Computed values

Crystal; Symmetry; Case; Functional; Remark; Energy of substitution [eV]
Al3GaIn3As7; Cm; Ge-for-As substitution (site 3 of 7), 1-in-21 replacement; PET-OMat-S (machine-learned potential); -; 1.12
zinc-blende CdSe; F-43m; I substituting for Se, 1 in 16; PBEsol; doubtful; 0.65
Bi4S3Te3; Cm; Cl-for-S substitution (site 1 of 3), 1-in-9 replacement; SevenNet-l3i5+D3(BJ) (machine-learned potential); -; -0.39
manganous sulfide; R-3m; P-for-S substitution, 1-in-14 replacement; PBEsol; -; 1.33
rutile tin(IV) oxide; P42/mnm; N-for-O substitution, biaxial ε∥ = -0.8% on (001), doping level 1/16; LDA; doubtful: it includes the strain energy of another functional's geometry; 4.41
Hf2Se3Te; P3m1; S-for-Se substitution (site 3 of 3), 1-in-12 replacement; PBE+D3(BJ); -; -0.50
Nb2TaCN2; P3m1; F-for-C substitution, 1-in-4 replacement; PBE; -; -1.33
4H-carborundum; -; P-for-Si substitution (site 2 of 2), 1-in-16 replacement; PBEsol; -; 1.87
W2SeTe3; P3m1; Sb-for-Te substitution (site 2 of 3), 1-in-12 replacement; MACE-MPA-0 (machine-learned potential); doubtful: it includes the strain energy of another functional's geometry; 0.88
Ga4Se3S; P3m1; Br substituting for Se (site 2 of 3), 1 in 12; PET-OMat-S (machine-learned potential); doubtful: it includes the strain energy of another functional's geometry; 0.53
NbW3S8; P-6m2; P substituting for S (site 3 of 4), 1 in 24; LDA; doubtful: it includes the strain energy of another functional's geometry; 2.01
Li4RhH4; I4/m; O substituting for H, 1 in 16; PBEsol; -; -3.54
GaIn4As5; Cm; Hg-for-In substitution (site 4 of 4), 1-in-12 replacement; LDA; doubtful: it includes the strain energy of another functional's geometry; 1.02
Ti3LiS6; P-3m1; Zr-for-Ti substitution (site 2 of 2), 1-in-9 replacement; PBE+D3(BJ); -; -0.43
ZnMg3O4; Pm-3m; Al-for-Zn substitution, 1-in-4 replacement; PBEsol; -; -1.52
Hf2Ta2NbC5; Cm; Sc substituting for Ta (site 2 of 2), 1 in 6; PET-OMAD-S (machine-learned potential); -; -0.42
sodium tetrathioarsenate; I-43m; Sn-for-As substitution, 1-in-4 replacement; PBE; -; 0.45
GeSi2; P3m1; P-for-Si substitution (next to 4 Si), 1-in-36 replacement; PET-MAD-S 1.6 (machine-learned potential); -; 0.13
FeSc6Sb2; P-62m; Pb-for-Sb substitution, 1-in-6 replacement; PBEsol; -; 1.17
rock-salt protactinium mononitride; -; Ta-for-Pa substitution, 1-in-27 replacement; PBEsol; -; 1.36
Ti2Se3Te; P3m1; I substituting for Se (site 3 of 3), 1 in 12; rev-vdW-DF2; -; -0.05
trigonal trimagnesium dibismuthide; -; Ag-for-Mg substitution (6-fold site), 1-in-18 replacement; LDA; doubtful: it includes the strain energy of another functional's geometry; 1.52
GaSc2N3; Immm; S-for-N substitution (site 1 of 2), 1-in-15 replacement; MACE-MPA-0 (machine-learned potential); -; 0.66
TiHf3N4; Pmmm; Nb-for-Hf substitution (site 1 of 2), 1-in-12 replacement; MACE-MPA-0 (machine-learned potential); -; 1.46